Calculated properties

paired Al_Hf and V_O at the 180° DW on (010) in o-Hf0.5Zr0.5O2 (Pca2_1) (one defect pair of net charge +1 per 53 Å² of wall, located at (0, 0, 0) and (0.25, -0.25, 0.25) of the non-polar parent cell, 3-coordinate oxygen site, cation species alternating plane by plane along c, tetragonal pattern conserved, polar layers in registry) was studied in r2SCAN on r2SCAN+rVV10 geometries (remark: not checked against measurements; the defect partly reverses its neighbours; the wall slides freely from some places; uncorrected for its images' field, which can attract the wall), where its defect–domain-wall binding energy (positive = attractive) equals 0.283 eV. Within r2SCAN on r2SCAN+rVV10 geometries, Fe in place of Ti paired with a vacancy of O at the head-to-tail 90° domain wall on (101) in tetragonal PbTiO3 (charge +1, defect at (0.5, 0.5, 0.5) and (1, 0.5, 0.5) of the non-polar parent's cell, one defect per 89 Å² of wall) (remark: not checked against measurements; the periodic cell distorts the wall's potential step; uncorrected for its images' field, which can attract the wall) is found to have a defect–domain-wall binding energy (positive = attractive) of 0.026 eV and a magnitude of the energy change of the defect from one domain to the other of 0.505 eV. Mg in place of Ti paired with a vacancy of O at the head-to-tail 90° domain wall on (101) in tetragonal PbTiO3 (charge 0, defect at (0.5, 0.5, 0.5) and (0.5, 0.5, 0) of the non-polar parent's cell, one defect per 89 Å² of wall) was studied in LDA on r2SCAN+rVV10 geometries (remark: not checked against measurements), where its defect–domain-wall binding energy (positive = attractive) equals 0.299 eV and its magnitude of the energy change of the defect from one domain to the other equals 0.186 eV. Within PBEsol on r2SCAN+rVV10 geometries, the Sc-for-Al and O-for-N co-substitution pair at the (10-10) 180° domain wall of wurtzite-structure AlN (zigzag 180° wall of IDB* type, supercell charge +1, defect coordinates (0.333, 0.667, 0), (-0.333, 0.333, 0) in the cell of the non-polar parent, A = 93 Å² per defect) (remark: not checked against measurements; uncorrected for its images' field, which can attract the wall) is found to have a defect–domain-wall binding energy (positive = attractive) of 0.206 eV and a magnitude of the energy change of the defect from one domain to the other of 0.000 eV.